First-principles data

## PtMgCa4 (F-43m)
r2SCAN results
platinum 5d occupation number per atom: 9.6
barycentre of the filled part of the Pt 5d band referenced to the Fermi energy: -3.10 eV

## MnCoPdAl (F-43m)
r2SCAN results
aluminum 3p occupation number per atom: 2.6
barycentre of the filled part of the Al 3p band referenced to the Fermi energy: -3.53 eV

## Ag3Pd2Ca3 (P-62m)
r2SCAN results
palladium 4d occupation number per atom: 9.7
barycentre of the filled part of the Pd 4d band referenced to the Fermi energy: -2.76 eV
silver 4d occupation number per atom: 9.9
barycentre of the filled part of the Ag 4d band referenced to the Fermi energy: -4.90 eV

## Ni2Ga2Ge (P-3m1)
r2SCAN results
germanium 4s occupation number per atom: 1.4
barycentre of the filled part of the Ge 4s band referenced to the Fermi energy: -9.74 eV
germanium 4p occupation number per atom: 2.8
barycentre of the filled part of the Ge 4p band referenced to the Fermi energy: -4.85 eV

## Ga2Rh2Mg3 (R-3m)
r2SCAN results
rhodium 4d occupation number per atom: 8.7
barycentre of the filled part of the Rh 4d band referenced to the Fermi energy: -2.60 eV
gallium 4s occupation number per atom: 1.4
barycentre of the filled part of the Ga 4s band referenced to the Fermi energy: -7.00 eV
gallium 4p occupation number per atom: 2.7
barycentre of the filled part of the Ga 4p band referenced to the Fermi energy: -3.21 eV

## GaMn5Se8 (F-43m)
r2SCAN results
manganese 3d occupation number per atom: 5.3
barycentre of the filled part of the Mn 3d band referenced to the Fermi energy: -3.21 eV
gallium 4s occupation number per atom: 1.1
barycentre of the filled part of the Ga 4s band referenced to the Fermi energy: -7.76 eV
gallium 4p occupation number per atom: 1.7
selenium 4p occupation number per atom: 4.8

## Ir3Mg3Gd2La (Amm2)
r2SCAN results
gadolinium 4f occupation number per atom: 7.1
barycentre of the filled part of the Gd 4f band referenced to the Fermi energy: -5.18 eV
iridium 5d occupation number per atom: 8.4
barycentre of the filled part of the Ir 5d band referenced to the Fermi energy: -2.36 eV

## LaAsTe (Pnma)
r2SCAN+rVV10 results
lanthanum 5d occupation number per atom: 2.0
lanthanum 4f occupation number per atom: 0.2
barycentre of the filled part of the La 4f band referenced to the valence band edge E_v: -1.70 eV
arsenic 4s occupation number per atom: 1.7
barycentre of the filled part of the As 4s band referenced to the valence band edge E_v: -10.33 eV
arsenic 4p occupation number per atom: 3.4